Computed values

We ran PBEsol on Ti3V5Al (Imm2) and found that its net spin moment is 0.0 μ_B/atom.
We ran OFR2 on Fe2CoGa (F-43m) and found that its calculated energy band gap is 0.0 eV.
When TaVO4 (Pmm2) is calculated with r²SCAN+U, the theoretical density is 7.36 g/cm^3 and the energy relative to competing phases is 18 meV/atom.
We ran r²SCANh on Li5Sc4WIr4CuSn5 (I-4) and found that its static dielectric constant is 27.
When Cs5GeSb2As (Pnma) is calculated with HSE06, the calculated energy band gap is 1.0 eV.
When pyrochlore Hg2Ta2O7 is calculated with HSE06, of the electrons alone, at long wavelengths, the optical birefringence is 0.000 and the refractive index (RI) is 2.332.
We ran r²SCAN+rVV10 on SnTe (P6_3mc) and found that its net spin moment is 0.0 μ_B/atom.
We ran r2SCAN on Sn18Ge5 (I-43m) and found that its theoretical density is 5.11 g/cm^3, its energy relative to competing phases is 112 meV/atom and its cohesive energy (E_coh) is 3.25 eV/atom.
When SrSc3Te6 (C2/m) is calculated with PBEsol, the theoretical density is 4.98 g/cm^3, the energy relative to competing phases is 41 meV/atom and the electronic DOS g(E_F) is 0.20 per eV per atom.
We ran r2SCAN on L21 ScNi2Sn and found that its theoretical density is 7.80 g/cm^3, its energy relative to competing phases is 6 meV/atom, its cohesive energy (E_coh) is 4.65 eV/atom and its electronic DOS g(E_F) is 0.57 per eV per atom.
When Zr2CuGa3 (Cm) is calculated with r2SCAN, the modulus of rigidity (G) is 76 GPa and the Young's modulus is 190 GPa.
When KNa8V3O3S9 (Cc) is calculated with PBEsol, the net spin moment is 0.0 μ_B/atom.
When Hf2Te (Pnma) is calculated with r2SCAN, the calculated energy band gap is 0.0 eV.
We ran r2SCAN on BeSiAsP (Pmm2) and found that its ΔE_f is -0.4 eV/atom.
We ran r²SCAN+rVV10 on the (001) face of Zr3SeS5 (Pnma) and found that its ionisation energy is 6.5 eV.
When GaS (P2/m) is calculated with HSE06+D3, the net spin moment is 0.0 μ_B/atom.
When the (201) face of Ba16CuZn3Ga4N16 (Pmmm) is calculated with r²SCAN+rVV10, the workfunction is 1.9 eV.
We ran r²SCAN+rVV10 on Sr3YO4 (P2/c) and found that its ΔE_f is -3.0 eV/atom.
When Zn2Te3O8 (C2/c) is calculated with r2SCAN, the theoretical density is 5.54 g/cm^3, the energy relative to competing phases is -15 meV/atom and the cohesive energy (E_coh) is 3.78 eV/atom.
When the (201) face of β-PrIr2Si2 is calculated with r2SCAN, the workfunction is 3.9 eV.
We ran r2SCAN on FeCoSi4 (R-3m) (remark: the magnetic order is undecided) and found that its net spin moment is 0.0 μ_B/atom.
We ran Boltzmann equation in PET-MAD, on a structure that the potential relaxed and DFT didn't on InBr3 (R-3m) (temperature: 300) and found that its ratio of coherences' conductivity κ_C to total lattice thermal conductivity at 300 K (Boltzmann equation, machine-learned force field) is 15.82 %, its Γ_4ph/Γ_total of heat-carrying modes (300 K, BTE, ML potential) is 13.4 %, its Λ_50 at 300 K (phonon BTE, MLIP) is 28.5 nm, its κ_lat (a axis, 300 K, MLIP-BTE) is 0.55 W/m·K, its MLIP-BTE κ_l ∥ b at 300 K is 0.55 W/m·K and its c-axis phonon thermal conductivity κ_ph at T = 300 K (Boltzmann transport equation, MLFF) is 1.34 W/m·K.
When Bi2O5 (C2/c) is calculated with HSE06, the calculated smallest direct band-gap energy E_g,dir is 0.41 eV and the calculated band gap including spin-orbit coupling is 0.40 eV.
We ran DD-r²SCANH with spin-orbit coupling on W4Mo3Te6S8 (P-6) and found that its calculated energy band gap is 1.1 eV.